Simulation summary

According to r²SCAN, CaNi4As2 [R-3m, #166] has an intraband plasma frequency of 3.89 eV, a √⟨v_F²⟩ of 3.66 ×10⁵ m/s, a ρλ of 13.1 ×10⁻¹⁶ Ω m², a lowest Drude plasma frequency of 1.25 eV, a ħω_p (max) of 4.68 eV and a resistivity scaling figure of merit ρλ for the best axis of 9.31 ×10⁻¹⁶ Ω m².

According to r2SCAN+rVV10, CuMo6Se6 [C2/m, #12] has an intraband plasma frequency of 1.41 eV, a √⟨v_F²⟩ of 1.93 ×10⁵ m/s, a ρλ of 60.4 ×10⁻¹⁶ Ω m², a lowest Drude plasma frequency of 0.67 eV, a ħω_p (max) of 2.10 eV and a resistivity scaling figure of merit ρλ for the best axis of 34.4 ×10⁻¹⁶ Ω m².

According to r2SCAN+rVV10, In2As [P-3m1, #164] has an intraband plasma frequency of 5.73 eV, a √⟨v_F²⟩ of 10.3 ×10⁵ m/s, a ρλ of 16.8 ×10⁻¹⁶ Ω m², a lowest Drude plasma frequency of 4.85 eV, a ħω_p (max) of 6.12 eV and a resistivity scaling figure of merit ρλ for the best axis of 15.4 ×10⁻¹⁶ Ω m².

At the r²SCAN level, YbAuSb [P63mc, #186] shows an intraband plasma frequency of 1.28 eV, a √⟨v_F²⟩ of 3.24 ×10⁵ m/s, a ρλ of 105 ×10⁻¹⁶ Ω m², a lowest Drude plasma frequency of 0.90 eV, a ħω_p (max) of 1.44 eV and a resistivity scaling figure of merit ρλ for the best axis of 86.4 ×10⁻¹⁶ Ω m².

According to r²SCAN, Sc3Ru3GeP2 [P-62m] has an intraband plasma frequency of 3.88 eV, a √⟨v_F²⟩ of 5.81 ×10⁵ m/s, a ρλ of 20.0 ×10⁻¹⁶ Ω m², a lowest Drude plasma frequency of 1.34 eV, a ħω_p (max) of 6.44 eV and a resistivity scaling figure of merit ρλ for the best axis of 7.53 ×10⁻¹⁶ Ω m².

At the r²SCAN level, Mn2FeAl [Imm2] shows an intraband plasma frequency of 2.49 eV, a √⟨v_F²⟩ of 2.72 ×10⁵ m/s, a ρλ of 22.5 ×10⁻¹⁶ Ω m², a lowest Drude plasma frequency of 1.51 eV, a ħω_p (max) of 2.94 eV and a resistivity scaling figure of merit ρλ for the best axis of 16.1 ×10⁻¹⁶ Ω m².

According to r²SCAN, SrAg2BSe4 [I222] has an intraband plasma frequency of 2.23 eV, a √⟨v_F²⟩ of 3.38 ×10⁵ m/s, a ρλ of 38.4 ×10⁻¹⁶ Ω m², a lowest Drude plasma frequency of 2.09 eV, a ħω_p (max) of 2.38 eV and a resistivity scaling figure of merit ρλ for the best axis of 33.8 ×10⁻¹⁶ Ω m².

At the r²SCAN level, Y4AgGa3 [P4/mmm, #123] shows an intraband plasma frequency of 3.07 eV, a √⟨v_F²⟩ of 4.01 ×10⁵ m/s, a ρλ of 23.8 ×10⁻¹⁶ Ω m², a lowest Drude plasma frequency of 2.94 eV, a ħω_p (max) of 3.31 eV and a resistivity scaling figure of merit ρλ for the best axis of 21.0 ×10⁻¹⁶ Ω m².

According to r²SCAN, La2Pd6Ge3 [P-62m, #189] has an intraband plasma frequency of 3.19 eV, a √⟨v_F²⟩ of 3.38 ×10⁵ m/s, a ρλ of 20.3 ×10⁻¹⁶ Ω m², a lowest Drude plasma frequency of 3.18 eV, a ħω_p (max) of 3.21 eV and a resistivity scaling figure of merit ρλ for the best axis of 17.1 ×10⁻¹⁶ Ω m².

At the r²SCAN level, SrAu4In6 [I-42m, #121] shows an intraband plasma frequency of 4.26 eV, a √⟨v_F²⟩ of 6.75 ×10⁵ m/s, a ρλ of 20.3 ×10⁻¹⁶ Ω m², a lowest Drude plasma frequency of 3.51 eV, a ħω_p (max) of 4.58 eV and a resistivity scaling figure of merit ρλ for the best axis of 18.1 ×10⁻¹⁶ Ω m².

According to r²SCAN, Rh5PtGa4 [P4/mmm, #123] has an intraband plasma frequency of 4.00 eV, a √⟨v_F²⟩ of 3.78 ×10⁵ m/s, a ρλ of 13.8 ×10⁻¹⁶ Ω m², a lowest Drude plasma frequency of 2.49 eV, a ħω_p (max) of 4.57 eV and a resistivity scaling figure of merit ρλ for the best axis of 10.5 ×10⁻¹⁶ Ω m².

At the r²SCAN level, Sc2SnSe [Pmmn, #59] shows an intraband plasma frequency of 2.57 eV, a √⟨v_F²⟩ of 4.68 ×10⁵ m/s, a ρλ of 37.9 ×10⁻¹⁶ Ω m², a lowest Drude plasma frequency of 1.75 eV, a ħω_p (max) of 2.98 eV and a resistivity scaling figure of merit ρλ for the best axis of 27.5 ×10⁻¹⁶ Ω m².

At the r²SCAN level, TiNbCu4 [Immm] shows an intraband plasma frequency of 4.45 eV, a √⟨v_F²⟩ of 4.95 ×10⁵ m/s, a ρλ of 13.3 ×10⁻¹⁶ Ω m², a lowest Drude plasma frequency of 3.43 eV, a ħω_p (max) of 5.97 eV and a resistivity scaling figure of merit ρλ for the best axis of 8.47 ×10⁻¹⁶ Ω m².

At the r²SCAN level, NpFeCoP2 [I-4m2, #119] shows an intraband plasma frequency of 2.34 eV, a √⟨v_F²⟩ of 3.10 ×10⁵ m/s, a ρλ of 30.3 ×10⁻¹⁶ Ω m², a lowest Drude plasma frequency of 2.05 eV, a ħω_p (max) of 2.47 eV and a resistivity scaling figure of merit ρλ for the best axis of 27.7 ×10⁻¹⁶ Ω m².

At the r²SCAN level, Sc2Nb2C3 [C2/m, #12] shows an intraband plasma frequency of 3.43 eV, a √⟨v_F²⟩ of 3.63 ×10⁵ m/s, a ρλ of 16.2 ×10⁻¹⁶ Ω m², a lowest Drude plasma frequency of 2.48 eV, a ħω_p (max) of 3.95 eV and a resistivity scaling figure of merit ρλ for the best axis of 13.2 ×10⁻¹⁶ Ω m².

According to r2SCAN+rVV10, La4GeTeSe2 [P2/m, #10] has an intraband plasma frequency of 3.45 eV, a √⟨v_F²⟩ of 5.79 ×10⁵ m/s, a ρλ of 24.9 ×10⁻¹⁶ Ω m², a lowest Drude plasma frequency of 3.15 eV, a ħω_p (max) of 3.72 eV and a resistivity scaling figure of merit ρλ for the best axis of 22.4 ×10⁻¹⁶ Ω m².

At the r2SCAN+rVV10 level, BaAgSnTe3 [P21/m, #11] shows an intraband plasma frequency of 1.38 eV, a √⟨v_F²⟩ of 2.47 ×10⁵ m/s, a ρλ of 68.4 ×10⁻¹⁶ Ω m², a lowest Drude plasma frequency of 1.10 eV, a ħω_p (max) of 1.55 eV and a resistivity scaling figure of merit ρλ for the best axis of 53.3 ×10⁻¹⁶ Ω m².

At the r²SCAN level, ordered Ta0.25Nb0.75V2 [P3m1, #156] shows an intraband plasma frequency of 2.44 eV, a √⟨v_F²⟩ of 1.97 ×10⁵ m/s, a ρλ of 18.7 ×10⁻¹⁶ Ω m², a lowest Drude plasma frequency of 2.27 eV, a ħω_p (max) of 2.52 eV and a resistivity scaling figure of merit ρλ for the best axis of 17.6 ×10⁻¹⁶ Ω m².

At the r2SCAN+rVV10 level, CaSnSb2 [I4/mcm, #140] shows an intraband plasma frequency of 2.09 eV, a √⟨v_F²⟩ of 4.76 ×10⁵ m/s, a ρλ of 59.5 ×10⁻¹⁶ Ω m², a lowest Drude plasma frequency of 2.03 eV, a ħω_p (max) of 2.22 eV and a resistivity scaling figure of merit ρλ for the best axis of 57.3 ×10⁻¹⁶ Ω m².

At the r²SCAN level, Mn2FePt8 [C2/m, #12] shows an intraband plasma frequency of 2.79 eV, a √⟨v_F²⟩ of 2.37 ×10⁵ m/s, a ρλ of 18.2 ×10⁻¹⁶ Ω m², a lowest Drude plasma frequency of 2.67 eV, a ħω_p (max) of 2.86 eV and a resistivity scaling figure of merit ρλ for the best axis of 16.4 ×10⁻¹⁶ Ω m².

According to r²SCAN, Sc6GeTe3S2 [C2/m] has an intraband plasma frequency of 3.27 eV, a √⟨v_F²⟩ of 4.29 ×10⁵ m/s, a ρλ of 20.3 ×10⁻¹⁶ Ω m², a lowest Drude plasma frequency of 2.04 eV, a ħω_p (max) of 3.76 eV and a resistivity scaling figure of merit ρλ for the best axis of 15.4 ×10⁻¹⁶ Ω m².

According to r²SCAN, Sc5Mg4Ag [P4/mmm, #123] has an intraband plasma frequency of 3.59 eV, a √⟨v_F²⟩ of 3.66 ×10⁵ m/s, a ρλ of 15.2 ×10⁻¹⁶ Ω m², a lowest Drude plasma frequency of 3.34 eV, a ħω_p (max) of 3.70 eV and a resistivity scaling figure of merit ρλ for the best axis of 14.4 ×10⁻¹⁶ Ω m².

According to r²SCAN, Y2FeCoSi2 [P-4m2, #115] has an intraband plasma frequency of 3.24 eV, a √⟨v_F²⟩ of 3.71 ×10⁵ m/s, a ρλ of 17.7 ×10⁻¹⁶ Ω m², a lowest Drude plasma frequency of 2.71 eV, a ħω_p (max) of 3.47 eV and a resistivity scaling figure of merit ρλ for the best axis of 15.2 ×10⁻¹⁶ Ω m².

At the r²SCAN level, Ca5In2Si2 [Cmce, #64] shows an intraband plasma frequency of 2.13 eV, a √⟨v_F²⟩ of 2.82 ×10⁵ m/s, a ρλ of 36.8 ×10⁻¹⁶ Ω m², a lowest Drude plasma frequency of 1.43 eV, a ħω_p (max) of 2.55 eV and a resistivity scaling figure of merit ρλ for the best axis of 27.0 ×10⁻¹⁶ Ω m².

At the r²SCAN level, Y8RhGa3 [P63mc, #186] shows an intraband plasma frequency of 0.25 eV, a √⟨v_F²⟩ of 1.52 ×10⁵ m/s, a lowest Drude plasma frequency of 0.25 eV and a ħω_p (max) of 0.26 eV.

At the r²SCAN level, Ca8MgPd2 [C2/m, #12] shows an intraband plasma frequency of 2.75 eV, a √⟨v_F²⟩ of 3.34 ×10⁵ m/s, a ρλ of 24.1 ×10⁻¹⁶ Ω m², a lowest Drude plasma frequency of 2.57 eV, a ħω_p (max) of 2.93 eV and a resistivity scaling figure of merit ρλ for the best axis of 21.6 ×10⁻¹⁶ Ω m².

At the r²SCAN level, Sc3RhZn2 [Cmmm, #65] shows an intraband plasma frequency of 4.31 eV, a √⟨v_F²⟩ of 4.72 ×10⁵ m/s, a ρλ of 13.1 ×10⁻¹⁶ Ω m², a lowest Drude plasma frequency of 3.39 eV, a ħω_p (max) of 5.24 eV and a resistivity scaling figure of merit ρλ for the best axis of 9.25 ×10⁻¹⁶ Ω m².

At the r²SCAN level, Ba2Au3Sn4Sb [P-4m2, #115] shows an intraband plasma frequency of 3.44 eV, a √⟨v_F²⟩ of 6.50 ×10⁵ m/s, a ρλ of 29.3 ×10⁻¹⁶ Ω m², a lowest Drude plasma frequency of 1.71 eV, a ħω_p (max) of 4.04 eV and a resistivity scaling figure of merit ρλ for the best axis of 21.7 ×10⁻¹⁶ Ω m².

At the r2SCAN+rVV10 level, Sr2RhP [R3m, #160] shows an intraband plasma frequency of 3.55 eV, a √⟨v_F²⟩ of 4.54 ×10⁵ m/s, a ρλ of 20.8 ×10⁻¹⁶ Ω m², a lowest Drude plasma frequency of 0.58 eV, a ħω_p (max) of 4.33 eV and a resistivity scaling figure of merit ρλ for the best axis of 14.1 ×10⁻¹⁶ Ω m².

At the r²SCAN level, LaMgAgAu [F-43m, #216] shows an intraband plasma frequency of 5.13 eV, a √⟨v_F²⟩ of 5.08 ×10⁵ m/s and a ρλ of 10.6 ×10⁻¹⁶ Ω m².

According to r²SCAN, Zr3CoN [Cmcm, #63] has an intraband plasma frequency of 2.91 eV, a √⟨v_F²⟩ of 3.47 ×10⁵ m/s, a ρλ of 21.3 ×10⁻¹⁶ Ω m², a lowest Drude plasma frequency of 2.37 eV, a ħω_p (max) of 3.60 eV and a resistivity scaling figure of merit ρλ for the best axis of 14.1 ×10⁻¹⁶ Ω m².

At the r²SCAN level, SrMgAl [Pnma, #62] shows an intraband plasma frequency of 2.95 eV, a √⟨v_F²⟩ of 3.44 ×10⁵ m/s, a ρλ of 21.4 ×10⁻¹⁶ Ω m², a lowest Drude plasma frequency of 2.35 eV, a ħω_p (max) of 3.64 eV and a resistivity scaling figure of merit ρλ for the best axis of 14.8 ×10⁻¹⁶ Ω m².